half-Heusler TiCoAs, +3% shear deformation between [001] and [110]
functional: PET-OMAD-S (machine-learned potential)
frequency of the lowest Γ-point optical mode (negative values denote imaginary frequencies): 239.5 1/cm

In₂GaN₂Sb [P3m1]
functional: r2SCAN+rVV10
remark: doubtful: it includes the strain energy of another functional's geometry
enthalpy of formation: -0.1 eV per atom

ordered Zr₀.₅Ti₀.₅NiSi₂ [Pm]
functional: WC
DOS near EF (about ±0.2 eV): 0.326 states/eV per atom

LuTaO₄ (lutetium tantalate) [P4̄m2]
functional: LDA
remark: doubtful
electron band mass: 0.62 m_0

WP (tungsten phosphide) [P6̄m2], fixed NbP cell
functional: r²SCAN
DOS near EF (about ±0.2 eV): 0.418 states/eV per atom
Fermi velocity averaged over the Fermi surface: 6.280 10⁵ m/s

ordered Mg₀.₅Zn₀.₅O [Cm], +1.5% biaxial strain in (001), no Poisson relaxation
functional: GGA-PBEsol
remark: without LO-TO splitting
highest optical phonon frequency at Γ: 520 1/cm

Bi2TaNbO8 [Pm], +1.5% uniaxial strain along [100]
functional: revPBE
computed direct band gap: 2.591 eV

TiVSi4 [Amm2]
functional: PET-MAD-S 1.6 (machine-learned potential)
frequency of the lowest Γ-point optical mode (negative values denote imaginary frequencies): 173.3 1/cm

LaY₄N₅ [R3̄m], (0001) in-plane biaxial strain of +2%
functional: GGA-PBE
lattice parameter a: 3.590 Å
unit cell dimension c: 42.89 Å
density: 5.874 g cm⁻³
mean distance to the closest neighbouring atom: 2.508 Å
shortest La–neighbor distance in the first coordination shell: 2.603 Å
largest La–ligand distance in the first coordination shell: 2.603 Å

HfGeO₄ (hafnium germanate) [P4̄m2], at 20 GPa
functional: HSE06@PBE
computed direct band gap: 2.987 eV

GeBiSbTe₄, nanosheet
functional: MS2
remark: doubtful
ionization potential: 5.2 eV

ScGa₂AlO₆ [P4/mmm], at 3 GPa
functional: rSCAN
DOS near EF (about ±0.2 eV): 0.529 states/eV per atom

Zr₂Al [I4/mcm], fixed Zr₂Fe cell
functional: LDA
computed bandgap energy: 0.0 eV
lab value: unstrained Zr2Al (phase not stated): band gap = 0 eV (metallic, no gap)

B1 hafnium mononitride
functional: optB88-vdW
C44: 114.6 GPa
νH: 0.262
longitudinal wave speed cL in a polycrystal: 5.950 km/s
vt (polycrystal): 3.377 km/s
Debye characteristic temperature from elastic data: 493.3 K
lab value: C44 = 150 GPa (rock salt), Poisson's ratio = 0.25 (cubic), Debye temperature = 421 K (B1, calorimetric, computed per mole of metal atoms, not per mole of all atoms, low-temperature specific heat)

ordered Hf₀.₅Zr₀.₅SiO₄ [I4̄], under uniaxial strain of +2% in the [001] direction
functional: GW (G₀W₀@PBE)
computed bandgap energy: 6.4 eV

V₆PtPd [Pm3̄]
functional: MACE-MPA-0 (machine-learned potential)
V/N: 14 Å³ per atom